DFT results

## Mn3Fe2Co2 (space group R-3m)
PBEsol results
bulk modulus: 308 GPa

## Ir16NiPt (space group C2/m)
PBEsol results
bulk modulus: 371 GPa

## BaRh2Zn2 (space group I4/mmm)
PET-OMat-S (machine-learned potential) results
remark: doubtful: the cell is unstable against strain in DFT
bulk modulus: 41 GPa

## MnCr2TaO8 (space group Cmmm)
PET-OMat-S (machine-learned potential) results
remark: not the ground state
bulk modulus: 181 GPa

## In3Ga2P4Sb (space group R3m)
PBEsol results
bulk modulus: 64 GPa

## V2TiGa2 (space group P4/mbm)
PET-MAD-S 1.6 (machine-learned potential) results
bulk modulus: 147 GPa

## Sc8Ni6InSn (space group P2/m)
MACE-MPA-0 (machine-learned potential) results
bulk modulus: 88 GPa

## Co3Pd2 (space group P-6m2)
EAM (force field) results
bulk modulus: 182 GPa

## Zr4TiZn (space group Cmmm)
PBEsol results
bulk modulus: 101 GPa

## Rb2NiS2 (space group Immm)
PBEsol results
bulk modulus: 38 GPa

## Y8CoIr3Pd2 (space group Pm)
PET-OMat-S (machine-learned potential) results
bulk modulus: 87 GPa

## Mn4VPtC2 (space group Immm)
r²SCAN results
bulk modulus: 312 GPa

## Co2PdNiGe8 (space group C2)
PET-OMat-S (machine-learned potential) results
bulk modulus: 116 GPa

## Pt12CoNi2 (space group I4/m)
EAM (force field) results
bulk modulus: 280 GPa

## Si3Ge2C3 (space group C2)
r²SCAN results
bulk modulus: 159 GPa

## ZrTi2Co3Cu6 (space group Fmmm)
r²SCAN results
bulk modulus: 176 GPa